Q: What does DD-RSH-CAM give for a Se vacancy in rhombohedral ordered MgSe$_{0.5}$S$_{0.5}$ (R$\bar{3}$m) (remark: further charges may be stable)?
A: The transition level ε(+1/+2) measured from the VBM is 2.38 eV, the transition level ε(+1/+2) measured down from the CBM is 1.03 eV, the transition level ε(0/+1) measured from the VBM is 2.54 eV and the transition level ε(0/+1) measured down from the CBM is 0.87 eV.